First-principles data

Task: estimate the r2SCAN result for Ir-doped Σ3 (111)[1-10] symmetric tilt grain boundary in bcc Mo (Γ = 1/0.69 atoms/nm²) (remark: not checked against measurements).
Answer: free-surface segregation energy, ΔE_seg^FS, relative to substitutional solute in bulk Mo, for the lowest-energy site on either fracture surface (negative = segregation favored) -0.92 eV

Q: What does r2SCAN give for Co at the coincidence interface of Mo(110) with N-terminated TiN(111) (one solute atom per 0.98 nm², matched at 14:13 surface cells, rotated by 0.8°, TiN strained by 0.2% and -2.7%) (remark: not checked against measurements; an idealized interface, with no sites tried inside the TiN; the fracture surfaces are metastable)?
A: The free-surface segregation energy of a substitutional solute in bulk molybdenum, segregated to the TiN fracture surface (negative if bound) is -1.48 eV.